At the DD-PBE0 on HSE06 geometries level, a Cl–Ti defect pair (Cl<sub>C</sub>–Ti<sub>Si</sub>) in 4H-SiC [P6<sub>3</sub>mc] (4H polytype, charge -1, spin 1, on the quasi-cubic site of C and the quasi-cubic site of Si, about Cs symmetry, nucleus: Cl with 2 Si at 2.22 Å and 1 Ti at 2.37 Å, part of the defect, 2.37 Å from the atom with the most spin) shows a ³⁵Cl nuclear quadrupole coupling constant e²qQ/h of 21.3 MHz and a N↑ − N↓ in the atom's Voronoi cell of 0.078 electrons.